First-principles data

hybrid DFT (HSE06) run on O_i in a-In-Ga-O (In:Ga = 1:2), at a site where it rests at charge 0 as a peroxide ion, with O bonded to Ga at 2.00 Å, In at 2.27 Å, and O bonded to Ga at 1.91 Å, Ga at 2.02 Å, Fermi level at the conduction band minimum, against ½O2 (remark: a learned potential made the glass; not checked against measurements, and a related check on crystals missed; one site in one model) finished: charged-state formation energy (q = 0) = 1.32 eV, charged-state formation energy (q = -2) = -1.06 eV
RPBE//rev-vdW-DF2 run on Ti(cyclo[CCHCHCHCH])(N(CH3)2)3 adsorbed on Al-terminated Al3Ti(110) (remark: the same calculation in rev-vdW-DF2 missed its lab check) finished: E_f (vs. Ti(s), CH4(g), NH3(g), H2(g)) = 12.88 eV
DFT (r2SCAN) run on H2O impurity (one molecule, intact or as two OH) in amorphous 1:2:1 In-Ga-Zn oxide, at a site beside a void where it rests at charge 0 as two hydroxyls, with O bonded to Ga at 2.06 Å, In at 2.19 Å, In at 2.39 Å, and O bonded to Ga at 1.90 Å, Zn at 2.20 Å, Zn at 2.32 Å, Fermi level at the conduction band minimum, against water vapour (remark: a learned potential made the glass; not checked against measurements, and a related check on crystals missed; without dispersion; one site in one model; includes a lasting rearrangement of the glass) finished: charged-state formation energy (q = 0) = -1.25 eV
hybrid DFT (HSE06) run on a Ge vacancy near the interface of pseudomorphic Si0.75Ge0.25 on Si(001), 0.7 Å into the Si0.75Ge0.25 from interface 1, at a site bonded to 4 Si, Fermi level at the VBM of Si0.75Ge0.25, against Ge (remark: one site in one model; not checked against measurements) finished: ΔHf (q = -2) = 4.82 eV
DFT (r2SCAN) run on O_i in a-In-Zn-O (In:Zn = 1:3), at a site where it rests at charge 0 as a peroxide ion, with O bonded to Zn at 1.98 Å, In at 2.18 Å, and O bonded to Zn at 1.94 Å, Zn at 2.08 Å, In at 2.27 Å, Fermi level at the conduction band minimum, against ½O2 (remark: a learned potential made the glass; not checked against measurements, and a related check on crystals missed; a single hole may be bound too weakly; one site in one model) finished: charged-state formation energy (q = -1) = 0.25 eV
optB88-vdW//rev-vdW-DF2 run on Rh(cyclo[CCH2CH2CHCHCH2CH2CH])(EtCp) adsorbed on Rh(211) (remark: the same calculation in rev-vdW-DF2 missed its lab check) finished: energy of formation from Rh(s), CH4(g) and H2(g) = 11.93 eV
hybrid DFT (HSE06) run on F_O defect in amorphous InGaZnO4 with a low mass density of 4.75 g cm⁻³, relative to half a molecule each of F2 and O2, electron chemical potential at the CBM, O site originally bonded to In at 2.11, 2.14 and 2.26 Å (remark: a learned potential made the glass; not checked against measurements; one site in one model) finished: charged-state formation energy (q = +1) = -1.19 eV, charged-state formation energy (q = -1) = -0.71 eV
rev-vdW-DF2 run on Al(CH3)Cp adsorbed on Al-terminated Al3Ta(110) (remark: this method missed its lab check) finished: energy of formation from Al(s), CH4(g) and H2(g) = 5.42 eV
HSE06 (relaxed in HSE06) run on Cl interstitial in amorphous In-Ga-Zn-O (In:Ga:Zn = 4:1:1), three-coordinate chloride site when q = -1, r(In–Cl) = 2.59, 2.72 and 2.72 Å, EC − EF = 0, ½Cl2 reference state (remark: a learned potential made the glass; not checked against measurements; one site in one model) finished: charged-state formation energy (q = -1) = -0.49 eV
hybrid DFT (HSE06) run on nitrogen substituting for oxygen in amorphous indium gallium zinc oxide (In:Ga:Zn = 2:1:1), O site originally coordinated by Ga (1.84 Å), Zn (1.86 Å) and In (2.14 Å), EF at the CBM, referenced to ½N2 and ½O2 (remark: a learned potential made the glass; not checked against measurements, and a related check on crystals missed; a single hole may be bound too weakly; one site in one model) finished: charged-state formation energy (q = 0) = 4.59 eV
DFT (r2SCAN) run on H_O (one H on an O site) in amorphous In-Sn-Zn oxide with In:Sn:Zn = 3:1:2, averaged over sites, EF = CBM, ½O2 and ½H2 references (remark: a learned potential made the glass; not checked against measurements; some of its traps are shallow in r2SCAN, and may ionise in a larger cell) finished: charged-state formation energy (q = -1) = 4.98 eV
rev-vdW-DF2 run on CH3NHCH2 adsorbed on the Ir (111) facet (remark: this method missed its lab check) finished: formation energy (gas-phase references: CH4, NH3, H2) = 0.57 eV
rev-vdW-DF2 run on CH2CCCCH adsorbed on Mo(110) (remark: this method missed its lab check) finished: ΔEf [CH4(g)/H2(g) reference] = 4.26 eV
RPBE//rev-vdW-DF2 run on SiH3SiH(ads) on Si-terminated TiSi2(111), C54 phase (remark: the same calculation in rev-vdW-DF2 missed its lab check) finished: ΔEf [SiH4(g)/H2(g) reference] = 0.07 eV
RPBE//rev-vdW-DF2 run on cyclo[C(CHC)CHCHCHCH] adsorbed on Ru(0001) precovered with 2.0 CN per nm², 1.02 nm² cell (remark: the same calculation in rev-vdW-DF2 missed its lab check on clean surfaces) finished: ΔEf [CH4(g)/H2(g) reference] = 8.26 eV, E_ads − E_ads(clean surface), positive if weaker = 0.03 eV
DFT (r2SCAN) run on interstitial molecular O2 in amorphous In-Ga-Zn-O with In:Ga:Zn of 3:1:2, site: beside a void, form at q = 0: triplet O2, metal bonds: none on either O, EC − EF = 0 eV, reference: O2(g) (remark: a learned potential made the glass; not checked against measurements, and a related check on crystals missed; without dispersion; one site in one model) finished: charged-state formation energy (q = 0) = -0.13 eV, charged-state formation energy (q = -1) = -0.04 eV
HSE06 (relaxed in HSE06) run on O interstitial in amorphous In-Ga-Zn-O (In:Ga:Zn = 2:1:3), at a site where it rests at charge 0 as a peroxide ion, with O bonded to In at 2.16 Å, In at 2.25 Å, In at 2.29 Å, and O bonded to Zn at 2.07 Å, Zn at 2.10 Å, Fermi level at the conduction band minimum, against ½O2 (remark: a learned potential made the glass; not checked against measurements, and a related check on crystals missed; one site in one model; includes a lasting rearrangement of the glass) finished: charged-state formation energy (q = -2) = -0.60 eV
RPBE//rev-vdW-DF2 run on Ta((CH3)3CN)(NH2) adsorbed on N-terminated ε-TaN(10-11) (remark: the same calculation in rev-vdW-DF2 missed its lab check) finished: E_f (vs. Ta(s), CH4(g), NH3(g), H2(g)) = 1.94 eV
DFT (r2SCAN) run on interstitial F in amorphous In2O3, at a site where it rests at charge -1 as a fluoride ion, with F bonded to In at 2.11 Å, In at 2.28 Å, Fermi level at the conduction band minimum, against ½F2 (remark: a learned potential made the glass; not checked against measurements; one site in one model) finished: charged-state formation energy (q = -1) = -2.39 eV
optB88-vdW//rev-vdW-DF2 run on Mo(NH3)(CO)3 bound to the (001) face of β-Mo2N terminated by both molybdenum and nitrogen (remark: the same calculation in rev-vdW-DF2 missed its lab check) finished: formation energy w.r.t. Mo(s) + CH4(g) + H2O(g) + NH3(g) + H2(g) = 2.17 eV
rev-vdW-DF2 run on CCHCHCHC* on tetragonal MoSi2(110) (Mo/Si termination) (remark: this method missed its lab check) finished: ΔEf [CH4(g)/H2(g) reference] = 5.17 eV
RPBE//rev-vdW-DF2 run on CH3NCH(ads) on NbSi2(10-12) with Si termination (remark: the same calculation in rev-vdW-DF2 missed its lab check) finished: formation energy (gas-phase references: CH4, NH3, H2) = 2.75 eV
optB88-vdW//rev-vdW-DF2 run on CH3CH adsorbed on Al/Rh-terminated RhAl(110) (remark: the same calculation in rev-vdW-DF2 missed its lab check) finished: ΔEf [CH4(g)/H2(g) reference] = 1.90 eV
DFT (r2SCAN) run on vacant O site near the boundary between non-crystalline HfO2 and non-crystalline Al2O3, distance to interface 2 = 0.5 Å, in a-Al2O3, neighbors 2 × Al, 1 × Hf, EF − E_VBM(a-HfO2) = 0, μ from the O2 molecule (remark: one site in one model; a nearby site is lower; a lower state of another sort isn't counted; not converged with the cell's size; a lower structure may be missing; not checked against measurements) finished: ΔHf (q = +2) = 1.61 eV